Computed values

Formula  Symmetry  Method  Remark  Result
Zr5Ru3  P4/mmm, tetragonal  GGA-PBEsol  without LO-TO splitting  highest Γ-point phonon frequency 247 cm-1
CuSn2As3  Cc  PET-MAD-S 1.6 (machine-learned potential)  -  lowest Γ-point phonon frequency excluding acoustic modes (imaginary reported as negative) 47.17 cm-1